We ran DFT-HSE06 on L12 FePd3 (Pm-3m) (+3% biaxial strain in the (110) plane) and found that its D(E) averaged from about 0.2 eV below to about 0.2 eV above EF is 0.353 states/eV per atom, its spin polarization P close to the Fermi level is -34.43 %, its maximum spin magnetic moment on a single atom is 3.871 μB, its elastic strain energy is 21.77 meV per atom and its mean in-plane normal stress in the tension-positive convention is 7.984 GPa. Experiment gives unstrained FePd3 (Cu3Au type, Pm-3m) an ordered moment of 2.72 μB (for Fe, ordered state). When rhombohedral Cd2 Hg1 Mg1 O4 (R3m, #160) is calculated with PET-OMat-S (machine-learned potential), the incompressibility is 89 GPa. When wolframite-type ScNbO4 is calculated with DFT (LDA), the V/N is 11.1 Å^3/atom. When Mo2RhPt (Pmmm) is calculated with BEEF-vdW (remark: without LO-TO splitting), the maximum zone-center phonon frequency (no LO-TO splitting) is 214 1/cm. We ran DD-RSH-CAM on Cs3RbBr4 (Cmmm) (+2% uniaxial strain along [001]) and found that its calculated Eg is 7.57 eV. We ran DFT-r2SCAN on In2Al4P3As3 (P3m1) and found that its minimum optical phonon frequency ω_min at the Γ point (imaginary modes negative) is 40.12 1/cm, its direction-averaged optical dielectric constant is 8.427 and its isotropically averaged refractive index n(λ → ∞) is 2.903. We ran DFT-PBEsol on tetragonal Cd2 Ru1 Zr3 (P4/mmm, #123) (remark: without LO-TO splitting) and found that its maximum zone-center phonon frequency (no LO-TO splitting) is 217 1/cm. When LiNbO3-type MgSnO3 is calculated with TM, the formation energy from the elements is -2.27 eV/atom. We ran DFT-PBEsol on AgCuGa2O4 (P-6m2) (at 3 GPa) (remark: without LO-TO splitting) and found that its maximum zone-center phonon frequency (no LO-TO splitting) is 742 1/cm. When rhombohedral As2 S2 Se1 (R3m, #160) is calculated with MACE-MPA-0+D3(BJ) (machine-learned potential), the V/N is 21.5 Å^3/atom. We ran DFT-r2SCAN on orthorhombic Al1 Lu2 Pt2 (Immm, #71) (constrained to the Lu2Ni2Al lattice) and found that its D(E) averaged from about 0.2 eV below to about 0.2 eV above EF is 0.529 states/eV per atom. When tetragonal K1 Rb1 S1 (P42/mmc, #131) is calculated with DFT-PBEsol, the incompressibility is 19 GPa. We ran DFT-PBEsol on rhombohedral Pd1 Se2 Sn1 (R-3m, #166) and found that its D(E) averaged from about 0.2 eV below to about 0.2 eV above EF is 0.578 states/eV per atom, its mean Fermi velocity ⟨vF⟩ is 7.058 10⁵ m/s, its Voigt–Reuss–Hill shear modulus is 30.09 GPa, its Young's modulus (Voigt–Reuss–Hill average) is 80.68 GPa, its elastic modulus C11 is 124.4 GPa and its elastic modulus C12 is 63.85 GPa. When orthorhombic Cu1 Pd1 Zn2 (Pmmn, #59) is calculated with optB86b-vdW, the V/N is 13.5 Å^3/atom. When Mg2Zn3O5 (I-4m2) (-3% biaxial strain in the (001) plane, other dimensions held) is calculated with OFR2, the calculated Eg^dir is 1.464 eV. As measured, Zn0.6Mg0.4O (alloy, wurtzite, P63mc) has an optical gap of 4.35 eV (film, 298 K, approximate, excitonic absorption edge, barrier layers, optical transmittance). When rhombohedral Ga1 In3 S1 Se3 (R3m, #160) (P = 2 GPa) is calculated with HSE06+D3(BJ), the minimum optical phonon frequency ω_min at the Γ point (imaginary modes negative) is 28.56 1/cm.